HSE06 hybrid DFT gives the boron-arsenic pair (B_Ga–As_N) in gallium mononitride (total magnetization (μB): 0 for q = +2, 1 for q = +1) (remark: one vibration describes it poorly; such barriers missed their lab check, and real ones can be far lower) a classical capture barrier from the configuration-coordinate curves (hole capture at charge +1) of 0.07 eV. ωB97M-V//r2SCAN+rVV10 gives octafluorocyclobutane adsorbed on hydroxylated bixbyite In2O3(111), with 3.4 bridging OH per nm² (molecularly adsorbed at 0.56 per nm²) (remark: not checked against measurements) an adsorption energy (negative if bound) of -0.54 eV. optB88-vdW on rev-vdW-DF2 geometries predicts that an ordered monolayer of the carboxylic acid C11H5F17O2 (R-COOH → RCOO* + ½ H2, R = 1H,1H,2H,2H-perfluorodecyl) on bare CoSi2(111), ending in a Si-Co-Si trilayer (2.34 molecules per nm², 2 per cell) (remark: this kind of calculation missed its lab check; such changes were mostly too negative; noisy by about 0.05 eV) has a change in work function on coating of -1.07 eV. rev-vdW-DF2 on r2SCAN+rVV10 geometries predicts that the reaction Si-C + HBr → Si-Br + H-C of one molecule with one Si-C bond in amorphous SiOCN containing 11 atomic percent hydrogen (modeled as Si40O40N18C10H14) (one typical site, d(Si–C) = 1.86 Å, ∠Si–C–X = 109°, 110° and 112° to this bond, attacked Si coordination 2 O + 1 N + 1 C, leaving C coordination 2 H + 2 Si) (remark: the same calculation in r2SCAN+rVV10 missed its lab check on reaction energies; the glass is a bond-switching model) has a reaction energy (from the free gas and the empty glass, negative if favourable) of 0.03 eV. DFT (PBEsol) gives the band of the bend of CH bonded to two C and Ru (mixed with the C-C stretch of CH bonded to two C and Ru; the highest in wavenumber of 7 such; 2 modes per cell) at the reacting site after the step RuCp2 → Ru(C5H5)* + C5H5* on Ru(0001) covered by a quarter monolayer of hcp-hollow O in a (2×2) structure (in-plane cell area of 1.0 nm²) (remark: such values missed their lab check in r2SCAN+rVV10; the product may have lower forms) a harmonic wavenumber (intensity-weighted mean) of 1395 cm-1. PBEsol at r2SCAN's lattice predicts that the sulfur-boron pair (S_C–B_Si) in 4H-carborundum (4H polytype, charge +1, Cs symmetry, atom: the defect's B, with 3 C and 1 S as neighbours) has a single-atom (Einstein) wavenumber (stiffest axis, with all other atoms held) of 702 cm-1. detailed balance with unit sticking on optB88-vdW//rev-vdW-DF2 predicts that the cyclo[CH2CH2CH2CH2CH2CH2] surface species on platinum (111) (remark: the same calculation in rev-vdW-DF2 missed its lab check on binding energies) has a log10 of the desorption rate constant in s⁻¹ (200 °C) of 6.3, a log10 of the desorption rate constant in s⁻¹ (300 °C) of 7.9 and a log10 of the desorption rate constant in s⁻¹ (400 °C) of 9.0. r2SCAN+rVV10 predicts that a free-standing (111) film of 6 cation layers cut from monoclinic (P21/c) HfO2 (bare, doped with 2 N for O and 1 O vacancy per 49 Å² cell, dopants in the outermost cation layer) (remark: not checked against measurements) has a solution energy (taking up NH3 and giving off H2O) of 2.762 eV per N and a change on doping in the vacuum-level step (face near the dopants minus far face) of -0.72 eV. rev-vdW-DF2 gives an ordered monolayer of the thiol C4H10S (R-SH → RS* + H*, R = butyl, H* on a surface anion) on bare tetragonal SrTiO3(001), SrO-ended (Γ = 4.95 molecules nm⁻², 3/cell) (remark: this kind of calculation missed its lab check; protons moved, so the layer isn't quite the equation's product) a monolayer thickness (from the uncoated surface's top atom to the molecules', not counting H) of 7.2 Å. HSE06 ΔSCF on r2SCAN+rVV10 geometries predicts that a Cl atom (bonded to Ga of the surface; accepting 3 H bonds from O) of reacted HCl (split into Cl (on Ga) and H (on O)) on OH-covered β-Ga2O3(010) (terminal hydroxyl density 5.8 nm⁻², bridging hydroxyl density 5.8 nm⁻²) (surface coverage 0.73 nm⁻²) (remark: its lab check passed, but had no case like this; other products may be lower) has a core-level Cl 2p3/2 binding energy (from the vacuum level of the adsorbate-free surface, calibrated to one measured line) of 203.35 eV. ωB97M-V/SMD//B3LYP-D4 gives NH3-assisted hydrolysis of the Si–N bond in the silicon nitride cluster model Si(NH2)F2-N(SiH3)2 in aqueous solution (1 M etchant, 3 more waters treated explicitly, associative channel) (remark: this method missed its lab check; in ωB97M-V/SMD it lies below a neighboring minimum, so is no barrier from that side) a Gibbs energy of the second transition state relative to the separated reactants (2 H transfers, 25 °C) of 21.9 kJ/mol and a Gibbs energy of the fifth transition state relative to the separated reactants (H transfer, 25 °C) of -21.7 kJ/mol. r2SCAN meta-GGA gives an O atom (bonded to 2 Ga and 1 Zn; 1.65 Å from the defect) at interstitial H (charge -1; as a hydroxyl; nearest metals Ga at 2.3 Å, Zn at 2.5 Å, Ga at 2.5 Å, Ga at 2.8 Å and Zn at 3.0 Å) in amorphous indium gallium zinc oxide with an atomic ratio of In:Ga:Zn = 1:1:2 (remark: such values missed their lab check; a learned potential made the glass; metals trap two of the electrons, and in HSE06 such forms are almost never as stable as charge +1; includes a lasting rearrangement of the glass) a quadrupole coupling C_Q of ¹⁷O of 4.12 MHz and a field-gradient asymmetry η of 0.68. r2SCAN + transition-state theory predicts that H_i in a-InGaZnO4 (quench rate 270 K/ps) (realization no. 1 of the 168-atom cell) (remark: a learned potential made the glass; the activation energy is too high, to judge by measurements) has a log10 of the diffusivity's Arrhenius prefactor in cm²/s (charge +1, 100 to 400 °C) of -1.0. r2SCAN-D4/SMD//B3LYP-D4 predicts that hydrolysis of the Si–O bond in the SiO2 cluster model SiF3-OSiH3 by H2O in aqueous solution (associative route in pure H₂O, 4 explicit waters in addition to the reactants) (remark: this method missed its lab check) has a Gibbs energy of the reactant complex relative to the separated reactants (25 °C) of 23.3 kJ/mol, a Gibbs energy of the first transition state relative to the separated reactants (Si-O forms, 25 °C) of 29.0 kJ/mol, a Gibbs energy of the first intermediate relative to the separated reactants (adduct, 25 °C) of 2.3 kJ/mol, a Gibbs energy of the second intermediate relative to the separated reactants (adduct, 25 °C) of -2.9 kJ/mol, a Gibbs energy of the third transition state relative to the separated reactants (Si-O breaks and H transfer, 25 °C) of 27.5 kJ/mol and a Gibbs energy of the product complex relative to the separated reactants (25 °C) of 8.6 kJ/mol. transition-state theory on HSE06-D3(BJ)//r2SCAN+rVV10 predicts that the reaction O-H* + ZrCl4 → O-ZrCl3* + HCl (first ligand exchange) on hydroxyl-covered (0001) face of hexagonal La2O3 with an areal density of 10.0 OH nm⁻² (A = 1.20 nm² per surface cell) (remark: r2SCAN+rVV10 missed its lab check on barriers; a higher saddle may lie on the way; the products lie above the transition state) has a log10 of the rate constant of crossing the barrier in s⁻¹ (from an intermediate, 100 °C) of 1.0, a log10 of the rate constant of crossing the barrier in s⁻¹ (from an intermediate, 200 °C) of 3.7, a log10 of the rate constant of crossing the barrier in s⁻¹ (from an intermediate, 300 °C) of 5.4 and a log10 of the rate constant of crossing the barrier in s⁻¹ (from an intermediate, 400 °C) of 6.6. RPBE on r2SCAN geometries gives a primary B recoil in boron nitride (space group F-43m, No. 216) (117 eV transferred to an atom coordinated to 4 N, single event, 184 atoms per cell, 0 K, initial momentum along [-1 1 0.2], 43° off the direction to a bonded atom, B lying 2.5 Å downrange at a lateral offset of 0.3 Å) (remark: not checked against measurements) a potential energy over the perfect crystal's (at the trajectory's highest frame) of 83.82 eV.